Simulation summary

Calculations on an In atom (bonded to 5 O and 1 H; to 6 O without the defect; 1.97 Å from the defect) at an O vacancy holding one H (charge +1; as H on metal; the missing O was bonded to 2 In and 1 Zn; nearest metals Zn at 2.1 Å, In at 2.1 Å, In at 2.1 Å, Ga at 3.0 Å and Zn at 3.5 Å) in non-crystalline InGaZnO4 formed by cooling at 3 kelvin per picosecond with LAK on r²SCAN geometries (remark: such values missed their lab check, which had only other elements; a learned potential made the glass; the sign means little, as η is near 1) yield a QCC C_Q for In-115 of -196 MHz.